Co4Hf3V in Im-3m / DFT-r2SCAN / magnetization M: 0.65 μ_B/atom
Co2Ni3Ag in P4/mmm, +1.5% biaxial strain in the (001) plane / DFT (LDA) / magnetization M: 0.91 μ_B/atom
Cu2MnSiSe4 in I-42m, -0.8% biaxial strain in the (001) plane / M06-SX / magnetization M: 0.62 μ_B/atom
HfCo3Zn2 in P4/mmm / DFT-HSE06 (remark: doubtful: the cell isn't fully relaxed) / magnetization M: 0.74 μ_B/atom
NbVF6 in I4/mmm, +4.5% biaxial strain in the (001) plane / DFT-r2SCAN / magnetization M: 0.00 μ_B/atom
FeAuF6 in R-3, -0.8% biaxial strain in the (10-10) plane / DFT-r2SCAN / magnetization M: 0.38 μ_B/atom
Fe4GaAlSn2 in Pmmm / PBEsol+SOC / magnetization M: 0.08 μ_B/atom
Hf2V2CN3 in Pmm2 / rVV10 / magnetization M: 0.08 μ_B/atom